VASP (RPBE) run on Pt3Ga/Re/Ru(0001) heterostructure subjected to +2% strain at T = 250 °C finished: lowest energy of exchange with the subsurface layer = 1.62 eV, E_ads(CO) = -0.930 eV, M-CO stretch of top-site CO = 438 cm-1, C–O stretch frequency of on-top CO = 2065 cm-1
Our DFT code (PBE) run on Os3Ag/Os(0001) under +1% strain at 300 °C and 1000 Pa finished: lowest energy of exchange with the subsurface layer = 1.99 eV, E_act for O + H = 1.91 eV, activation barrier for OH + H = 1.24 eV, log10 of the cleaning time in s = 3.46
RPBE run on Ru(0001) with a surface layer of Pt3Ge (T = 150 °C, strain = −2%) finished: lowest energy of exchange with the subsurface layer = 1.15 eV
Our DFT code (PBE) run on Rh/Ir(111), 160 °C, 10 Pa finished: lowest energy of exchange with the subsurface layer = -0.02 eV, E_act for O + H = 1.04 eV, activation barrier for OH + H = 0.81 eV, log10 of the cleaning time in s = -1.44
Our DFT code (PBE) run on Re(0001) with a surface layer of Pt3Ag (T = 120 °C, strain = −1.5%) finished: lowest energy of exchange with the subsurface layer = 0.83 eV, M-CO stretch of top-site CO = 448 cm-1, C–O stretch frequency of on-top CO = 2043 cm-1
VASP (RPBE) run on Pt/Ir(111) surface (T = 300 °C, p = 10000 Pa) finished: lowest energy of exchange with the subsurface layer = 0.46 eV, E_act for O + H = 1.02 eV, activation barrier for OH + H = 0.60 eV, log10 of the cleaning time in s = -3.16
VASP (RPBE) run on Pt/Co/Ru(0001) at 200 °C finished: lowest energy of exchange with the subsurface layer = 0.45 eV, M-CO stretch of top-site CO = 429 cm-1, temperature at which desorption occurs = 169 K, CO surface coverage = 0.00 ML
Our DFT code (PBE) run on Ag(111) with a surface layer of Pd3Ge (T = 285 °C, strain = −2%) finished: lowest energy of exchange with the subsurface layer = -0.10 eV, E_ads(CO) = -1.55 eV, M-CO stretch of top-site CO = 390 cm-1, C–O stretch frequency of on-top CO = 2052 cm-1
Our DFT code (PBE) run on palladium (111) held at 0 °C finished: lowest energy of exchange with the subsurface layer = 0.00 eV, E_ads(CO) = -2.03 eV, M-CO stretch of top-site CO = 460 cm-1, C–O stretch frequency of on-top CO = 2059 cm-1
RPBE run on Ru(0001) with a surface layer of Pt3Sn (T = 200 °C, strain = +2%) finished: lowest energy of exchange with the subsurface layer = 1.13 eV
RPBE run on Rh3Sn/Rh(111) under −1% strain at 180 °C and 100 Pa finished: lowest energy of exchange with the subsurface layer = 1.22 eV, E_act for O + H = 1.17 eV
VASP (RPBE) run on Os3Cu on the Os(0001) substrate at a temperature of 400 °C and a pressure of 100 Pa finished: lowest energy of exchange with the subsurface layer = 1.06 eV, E_act for O + H = 1.65 eV, activation barrier for OH + H = 1.20 eV, log10 of the cleaning time in s = 3.96
VASP (RPBE) run on Cu3Pd layer on the (111) face of copper held at 50 °C finished: lowest energy of exchange with the subsurface layer = 0.07 eV, M-CO stretch of top-site CO = 384 cm-1, temperature at which desorption occurs = 208 K, CO surface coverage = 0.050 ML
VASP (RPBE) run on Ru(0001) with a surface layer of Pt3Ga (T = 250 °C, strain = −1.7%) finished: lowest energy of exchange with the subsurface layer = 1.06 eV, E_ads(CO) = -0.887 eV, M-CO stretch of top-site CO = 462 cm-1, C–O stretch frequency of on-top CO = 2073 cm-1
VASP (RPBE) run on Pt/Rh/Pt(111) near-surface alloy finished: lowest energy of exchange with the subsurface layer = 0.30 eV, oxygen reduction overpotential = 0.620 V, overpotential for H₂ evolution = 0.09 V, dissolution potential U_diss = 1.37 V
VASP (RPBE) run on Ir/Re/Ru(0001), 45 °C, 100 Pa finished: lowest energy of exchange with the subsurface layer = 0.91 eV, activation barrier for OH + H = 0.60 eV, log10 of the cleaning time in s = 6.84
VASP (RPBE) run on Cu/Ni(111) surface (T = 160 °C, p = 100 Pa) finished: lowest energy of exchange with the subsurface layer = 0.26 eV, E_act for O + H = 1.07 eV, activation barrier for OH + H = 0.75 eV, log10 of the cleaning time in s = 2.19
Our DFT code (PBE) run on Pd3Cu/Re(0001) at −0.3% strain, 180 °C finished: lowest energy of exchange with the subsurface layer = 0.99 eV, E_ads(CO) = -1.38 eV, M-CO stretch of top-site CO = 415 cm-1, C–O stretch frequency of on-top CO = 2045 cm-1
Our DFT code (PBE) run on Ir3Au/Ru(0001) under −1% strain at 170 °C and 10000 Pa finished: lowest energy of exchange with the subsurface layer = 0.07 eV, E_act for O + H = 1.17 eV, log10 of the cleaning time in s = -0.50
RPBE run on Ni(111) with a surface layer of Ni3Pd (T = 220 °C, strain = +2%) finished: lowest energy of exchange with the subsurface layer = 0.56 eV, E_ads(CO) = -1.34 eV
Our DFT code (PBE) run on Ru(0001) with a surface layer of Pt3Au (T = 120 °C, strain = +1.5%) finished: lowest energy of exchange with the subsurface layer = 1.00 eV, temperature at which desorption occurs = 374 K, CO surface coverage = 0.26 ML
RPBE run on Os(0001) with a lattice strain of +0.5% (25 °C, 100 Pa) finished: lowest energy of exchange with the subsurface layer = 0.00 eV, E_act for O + H = 1.68 eV, activation barrier for OH + H = 0.82 eV
RPBE run on Ir3Ru/Ru(0001) under −1.2% strain at 85 °C and 10000 Pa finished: lowest energy of exchange with the subsurface layer = 0.27 eV, E_act for O + H = 1.08 eV
RPBE run on Ag3Pd on the Ag(111) substrate at a temperature of 400 °C and a pressure of 100 Pa finished: lowest energy of exchange with the subsurface layer = -0.19 eV, E_act for O + H = 0.69 eV
RPBE run on Ir(111) with a lattice strain of +2% (300 °C, 100 Pa) finished: lowest energy of exchange with the subsurface layer = 0.00 eV, E_act for O + H = 1.19 eV, activation barrier for OH + H = 0.42 eV
Our DFT code (PBE) run on Os(0001) with a surface layer of Pd3Cu (T = 180 °C, strain = −2%) finished: lowest energy of exchange with the subsurface layer = 1.46 eV, E_ads(CO) = -1.47 eV, M-CO stretch of top-site CO = 429 cm-1, C–O stretch frequency of on-top CO = 2057 cm-1
VASP (RPBE) run on Pt3Sn/Ir/Re(0001) heterostructure subjected to +1% strain at T = 250 °C finished: lowest energy of exchange with the subsurface layer = 1.00 eV, E_ads(CO) = -0.769 eV, C–O stretch frequency of on-top CO = 2068 cm-1
Our DFT code (PBE) run on Os3Pd on the Os(0001) substrate at a temperature of 350 °C and a pressure of 100 Pa finished: lowest energy of exchange with the subsurface layer = 1.20 eV, activation barrier for OH + H = 0.96 eV, log10 of the cleaning time in s = 1.74
VASP (RPBE) run on Au3Pd/Au(111) under +1.5% strain at 400 °C and 10000 Pa finished: lowest energy of exchange with the subsurface layer = -0.35 eV, E_act for O + H = 0.86 eV, activation barrier for OH + H = 0.38 eV, log10 of the cleaning time in s = -0.94
Our DFT code (PBE) run on Pt/Ir/Pd(111) under −2% strain finished: lowest energy of exchange with the subsurface layer = 0.22 eV, oxygen reduction overpotential = 0.669 V, overpotential for H₂ evolution = 0.26 V, dissolution potential U_diss = 1.35 V
RPBE run on Pt(111) with a lattice strain of +2% (50 °C, 100 Pa) finished: lowest energy of exchange with the subsurface layer = 0.00 eV, E_act for O + H = 1.08 eV
RPBE run on Rh/Ru(0001) surface (T = 100 °C, p = 100 Pa) finished: lowest energy of exchange with the subsurface layer = 0.43 eV, E_act for O + H = 1.18 eV, activation barrier for OH + H = 0.83 eV